First-principles data

Formula & Symmetry & Case & Theory & Remark & Result \\
\hline
NH$_{2}$/H-terminated AlN(10$\bar{1}$0) (one NH$_{2}$ on each surface Al, one H on each surface N) & - & band of the N-H stretch of hydrogen-bonded NH bonded to three Al (one mode per cell) at the reacting site after the step N-H* + HfCl4 → N-HfCl3* + HCl, A$_{cell}$ = 0.9 nm² & r2SCAN+rVV10 & the product may have lower forms & average interatomic distance in the bonds that stretch 1.039 Å; length of the H···N hydrogen bond 2.09 Å \\
adsorbed Ir monomer on ML 1T-PtSe$_{2}$ & - & unreacted adsorbed state & r2SCAN+rVV10 & this method missed its lab check; rests on an intact structure that is metastable against reacting with the surface & adsorption energy relative to the isolated gas-phase atom (positive = exothermic) 2.88 eV \\
polar orthorhombic (Pca21) HfO$_{2}$ with Sc on 12.5% of the cation sites and compensating vacancies on 3.12% of the O sites & - & stress-free, one Hf$_{28}$Sc$_{4}$O$_{62}$ SQS, monodomain, 1 = long axis, 3 = polarization direction with fluorite as the nonpolar reference & GGA-PBEsol & not checked against measurements & stiffness matrix element C11 364 GPa; stiffness matrix element C22 379 GPa; stiffness matrix element C33 379 GPa; stiffness matrix element C23 128 GPa; stiffness matrix element C13 113 GPa; stiffness matrix element C12 145 GPa \\
bare CoSi$_{2}$(111) slab whose topmost trilayer is Si–Co–Si & - & Si atom (bonded to 2 H and 2 N, and to Co of the surface) of intact adsorbed SiH2(NEt2)2, surface coverage 0.91 nm⁻² & r2SCAN ΔSCF on r2SCAN+rVV10 geometries & its lab check passed, but had no case like this; partly dissociated, with a bond stretched by over 18%; at best metastable, as a reacted form is lower & silicon 2p3/2 electron binding energy below the Fermi level after calibration against a single experimental peak 99.85 eV; Si 2p3/2 chemical shift referenced to the substrate's own Si 2p3/2 line 0.47 eV; initial-state contribution to the Si 2p3/2 core-level shift relative to the substrate peak -0.25 eV; Si 2p3/2 final-state shift vs. the substrate line 0.72 eV \\
amorphous HfO$_{2}$ with 6.7 OH/nm² & - & reaction O-H* + Hf(NMe2)4 → O-Hf(NMe2)3* + HNMe2 (Hf(NMe2)4 = tetrakis(dimethylamido)hafnium) at a full inhibitor layer of butylphosphonic acid (bound by BuPO3H2 + OH* → PC4H10O3* + H2O; 3.3 per nm²), less one molecule per cell,, slab cell with a surface area of 1.19 nm² & optB88-vdW//r2SCAN+rVV10 & not checked against measurements; one patch of a glass that a learned potential made & TS energy relative to separated reactants -1.12 eV; activation barrier from the adsorbed state 0.16 eV; transition-state destabilization by the inhibitor (positive if raised), inhibited minus uninhibited surface at their respective best sites 0.90 eV \\
stack of α-In2Se3-type Ga2Se3 (fourfold side up), α-In2Se3-type Ga2Se3 (fourfold side down) and α-In2Se3-type Ga2Se3 (fourfold side up) (bottom to top) in AcBbA BcCaB CbAaC stacking & - & stacking listed bottom to top, anions in uppercase & rev-vdW-DF2 & not checked against measurements & lattice constant (fixed at the monolayer value) 3.808 Å; binding energy per interface between layers 16.70 meV/Å²; electrostatic potential difference (vacuum above minus vacuum below) 1135.0 mV; OOP 2D polarization (positive when pointing up) 10.05 pC/m \\
outward hopping of atomic hydrogen at Si-terminated tetragonal WSi$_{2}$(112) & - & 1.2 hydrogen atoms per square nanometer, reaching the best surface site from the best buried site no deeper than 2.15 Å & RPBE on rescaled rev-vdW-DF2 geometries & not checked against measurements & overall energy barrier without zero-point correction 0.54 eV \\
hexagonal lanthanum sesquioxide & P$\bar{3}$m1, trigonal & Rh dopant on a La site (Rh$_\text{La}$) & HSE & a charge may not be stable; the carriers may be the host's own; a further charge may be stable & maximum stable charge state 6 e \\
bare ruthenium(0001) & - & reaction MoO2Cl2 → MoOCl2* + O* at a full inhibitor layer of butanethiol (bound by BuSH → C4H9S* + ½ H2; 5.7 per nm²), slab cell with a surface area of 1.57 nm² & r2SCAN+rVV10 & the inhibitors move aside, over an unknown barrier & QTAIM charge of the reacting Mo atom at the transition state 1.80 e; QTAIM charge of the reacting O atom at the transition state -0.97 e \\
Ca-substituted perovskite BaZrO$_{3}$ (1 Ca on Ba sites per 8 formula units) & - & stress-free, space group Pm, pseudocubic axes a ≤ b ≤ c & r2SCAN+rVV10 & not checked against measurements; includes local shifts around the defects & mean polar displacement Δ_Zr along a 0.000 Å; b component of the average Zr polar displacement 0.039 Å; polar displacement parallel to c averaged over zirconium sites 0.020 Å \\
TaSi2 & P6222 & Ga on Ta's site at the stacking fault on (0001), with a shift of 1/6[2-1-10] & r²SCAN & - & Bader charge on Ga at the site closest to the fault plane 0.24 e; shortest interatomic distance from Ga at the site adjacent to the fault plane (closest site) 2.524 Å; net atomic charge of Ga from Bader analysis, far from the fault 0.34 e; shortest interatomic distance to Ga at a site far from the fault 2.542 Å; relaxation volume far from the fault 2.3 Å^3 \\
amorphous Al2O3 with 7.2 F per nm² & - & etch step *AlF + HCl(g) → *AlF-Cl + H (on 1 O) (HCl splitting its H-Cl bond), at a site with one Al that starts bonded to F at 1.78, O at 1.80, O at 1.88, O at 1.88 and O at 1.88 Å, 1.11 nm² cell & r2SCAN+rVV10 & one patch of a glass that a learned potential made; one site of one small amorphous model; the surface is metastable, as it has a lower form; charges from the smooth valence density & AIM atomic charge of the reacting O at the TS geometry -1.57 e; AIM atomic charge of the reacting Al at the TS geometry 2.52 e; AIM atomic charge of the reacting Cl at the TS geometry -0.55 e; AIM atomic charge of the reacting H at the TS geometry 0.48 e \\
strontium- and silicon-codoped wurtzite GaN, with 4.17% and 4.17% of cation sites occupied, respectively & - & unstressed, disorder represented by a single Ga$_{44}$Sr$_{2}$Si$_{2}$N$_{48}$ quasirandom cell & GGA-PBEsol & not checked against measurements & c-axis longitudinal acoustic velocity with piezoelectric stiffening 7.75 km s⁻¹ \\
gas-phase ion-pair process e⁻ + SnCl$_{2}$(NH$_{2}$) → SnCl$_{2}$⁺ + NH$_{2}$⁻ + e⁻ & - & - & CCSD(T)//ωB97X-D3(BJ) & not checked against measurements & thermodynamic energy threshold E$_{thr}$ at 0 K 10.52 eV \\
α-cristobalite SiO$_{2}$(101) slab with single (Q3) silanols at a coverage of 4.9 nm⁻² & - & C atom (in C8H11O2Si; bonded to 2 C and Si) of the adsorbed product of the step O-H* + SiPh(OMe)3 → O-SiPh(OMe)2* + MeOH, surface coverage 0.61 nm⁻² & r2SCAN on r2SCAN+rVV10 geometries & the product may have lower forms & Q$_{Bader}$ of C (ground state) -0.71 e; final-state Bader charge of C, including the core-hole charge -1.50 e; adsorbate Bader electron gain in the core-hole state (overstates charge transfer) 0.07 \\
gaseous SiCl2(NMe2)2 & - & name: dichlorobis(dimethylamino)silane & PBE0-D3(BJ)//ωB97X-D3(BJ) & not checked against measurements & vertical IE 8.44 eV; adiabatic ionisation potential (AIP) 7.77 eV \\
dimerized Si$_{0.5}$Ge$_{0.5}$(100)-(2×1) with all dimer atoms singly capped by hydrogen & - & etch step (*Ge)(*GeH)(*Si)SiF + HF(g) + H2O(g) → (*GeH)(*Si)SiF2 + *GeH + H2O(g) (HF breaking the Si-Ge back bond, with H2O as the proton's relay), reacting Si initially bonded to F (1.61 Å), Si (2.36 Å), Ge (2.39 Å) and Ge (2.46 Å), breaking the 2.39 Å bond, cell area 1.22 nm² & rev-vdW-DF2//r2SCAN+rVV10 & not checked against measurements; one random arrangement of the alloy & energy change on co-adsorbing the two unreacted molecules (negative means bound) -0.84 eV; reaction energy ΔE$_{r}$ (free reactants → free products) -0.54 eV; energy of reaction from infinitely separated reactants to surface-bound products prior to desorption -0.86 eV; energy required to desorb the volatile reaction product 0.32 eV \\
the gas-phase dissociation TeS⁺ → Te + S⁺ & - & - & ωB97M-V//ωB97X-D3(BJ) & not checked against measurements & dissociation energy at 0 K 4.87 eV \\
bare tungsten(110) & - & reaction SiMe2(C2H4CF3)(NMe2) → SiC6H13NF3* + CH3* (SiMe2(C2H4CF3)(NMe2) = (dimethylamino)dimethyl(3,3,3-trifluoropropyl)silane), slab cell with a surface area of 1.13 nm² & rev-vdW-DF2//r2SCAN+rVV10 & r2SCAN+rVV10 missed its lab check on barriers & activation barrier from the adsorbed state 0.83 eV; TS energy relative to separated reactants -0.38 eV \\
wet-etch step in which liquid water breaks the Si-C bond of Si(OH)$_{3}$-CH$_{2}$SiH$_{3}$ (cluster model for SiC or SiCO) & - & microsolvated by 3 additional waters, in pure water, associative channel & LC-ωPBE-D3(BJ)/SMD//B3LYP-D4 & this method missed its lab check; in ωB97M-V/SMD it lies below a neighboring minimum, so is no barrier from that side & relative Gibbs free energy of TS1 (Si-O bond forming and 2 H transfers, 25 °C, separated reactants set to zero) 107.5 kJ/mol \\
Mo_Se point defect in 1L Janus MoSSe (2H), free-standing & - & - & HSE & such values missed their lab check & (+/0) defect level above the top of the valence band 0.50 eV; donor ionization energy (+/0) 1.60 eV; defect level ε(+1/0) with respect to the vacuum level -5.57 eV; acceptor ionization energy (0/-) 1.50 eV; (0/-) defect level below the bottom of the conduction band 0.60 eV; defect level ε(0/-1) with respect to the vacuum level -4.56 eV \\
amorphous multicomponent oxide with In, Ga and Zn cations in a mole ratio of 5:1:3 & - & In atom (bonded to 6 O at 2.15 to 2.23 Å), undefected host, quenched structure no. 1 & r2SCAN with semicore states & such values missed their lab check, which had only other elements; a learned potential made the glass & ¹¹⁵In NQCC (C_Q) -88 MHz \\
SiO2 on Si(001) under 1.5% biaxial tension & - & Si atom (bonded to 4 O at 1.62 to 1.64 Å; 5.4 Å from the defect's centre; 4.0 Å into the amorphous SiO2 from the interface) at interstitial H (charge +1; 4.7 Å into the amorphous SiO2 from the interface) in a stack & r2SCAN ΔSCF on HSE06 geometries & atoms' shifts narrowly missed their lab check; one small model of the interface; the frozen core made Si's shifts 12% too large in test molecules & Si 2p core-level shift relative to the same atom in the defect-free structure 0.52 eV \\
polar orthorhombic Pca2₁ Hf$_{0.5}$Zr$_{0.5}$O$_{2}$ with an O vacancy at the 180° domain wall on (100) & - & with the tetragonal pattern reversed and the polar layers in register, cations ordered in planes that alternate along c, charge +2, defect at (0.25, 0.75, 0.25) of the non-polar parent's cell, 3-fold O site, one defect per 51 Å² of wall, wall moving with oxygen crossing the cation plane & PBEsol on r2SCAN+rVV10 geometries & not checked against measurements & total barrier to moving the same area of domain wall with no defect present 0.116 eV \\
amorphous multicomponent oxide with In, Ga and Zn cations in a mole ratio of 2:1:3 & - & O atom (bonded to 3 In; to 4 In without the defect; 2.49 Å from the defect) at interstitial H (charge -1; as a hydroxyl; nearest metals Zn at 2.4 Å, Zn at 2.6 Å, In at 2.7 Å, In at 2.7 Å and Zn at 2.8 Å) & r²SCAN & such values missed their lab check; a learned potential made the glass; it may ionize in a larger cell; metals trap two of the electrons, and in HSE06 such forms are almost never as stable as charge +1; includes a lasting rearrangement of the glass & ¹⁷O NMR quadrupolar coupling parameter C_Q 4.50 MHz; asymmetry parameter η of the electric field gradient tensor 0.44 \\
splitting of MoI(g) into atomic molybdenum and atomic iodine & - & - & r2SCAN-D4//ωB97X-D3(BJ) & not checked against measurements; includes a large, rough spin-orbit shift & ΔE$_{diss}$(0 K) 2.54 eV \\
InGaZnO$_{4}$ (amorphous, low density, 5.24 g/cm³) & - & O atom (neighbours Zn at 1.86 Å (which has 4 O), Zn at 1.95 Å (4 O), In at 2.05 Å (5 O); 2.39 Å from the defect) at interstitial H (charge 0; as H on metal; nearest metals Zn at 1.8 Å, Ga at 3.1 Å, Zn at 3.2 Å, In at 3.2 Å and In at 3.3 Å) & r²SCAN & a learned potential made the glass; this form is never the stable one in HSE06 & s contribution to the local spin moment in the PAW sphere 0.007 electrons; n$_{p}$↑ − n$_{p}$↓ within the atomic PAW sphere 0.137 electrons \\
Σ3 [1$\bar{1}$0] (33$\bar{2}$)_1/($\bar{1}$ $\bar{1}$ 14)_2 asymmetric tilt boundary in a bcc Ta bicrystal & - & - & GGA-PBEsol & not checked against measurements & W$_{sep}$ (work of separation) 5.02 J/m^2 \\
gallium mononitride & - & Ru dopant on a Ga site (Ru$_\text{Ga}$) & HSE & - & Ru–N nearest-neighbour bond length for charge +2 1.88 Å; off-center distance of the Ru dopant, charge state +2 0.07 Å; Ru–N nearest-neighbour bond length for charge +1 1.92 Å; off-center distance of the Ru dopant, charge state +1 0.08 Å; Ru–N nearest-neighbour bond length for charge 0 1.99 Å; off-center distance of the Ru dopant, charge state 0 0.11 Å \\
third transition state in the aqueous cleavage of the Si-O bond of Si(NHSiH3)2(OH)-OSiH3 (a cluster model of silicon oxynitride) by HF with H3O⁺ & - & 3 further explicit waters, etchant at 1 mol/L, its parts already together, associative path; at this point: Si-O forms & B3LYP-D4/C-PCM & - & Si–O(leaving group) distance 1.648 Å; magnitude of the unstable-mode frequency 70 1/cm; length of the partially formed Si-O bond 2.736 Å; angle between the forming bond and the leaving-group bond 171 degrees \\
gas-phase dissociative ionization e⁻ + GeMe2(NH2)2 → GeMe(NH2)2⁺ + CH3 + 2 e⁻ & - & - & PBE0-D3(BJ)//ωB97X-D3(BJ) & not checked against measurements & thermodynamic energy threshold E$_{thr}$ at 0 K 9.11 eV \\
rutile SnO2 & P42/mnm & In on Sn's site next to Sb on Sn's site, charge 0 & r²SCAN & such values missed their lab check, which had only other elements & tin 3d initial-state core-level shift (CLS) in binding energy with respect to the pristine crystal, for the one atom with the lower value among 2 inequivalent types 4.8 Å from the center of the defect -0.26 eV; Sn 3d BE shift vs. defect-free bulk in the initial-state approximation (single atom 4.8 Å from the defect centre, higher-valued of 2 environments at this distance) 0.20 eV \\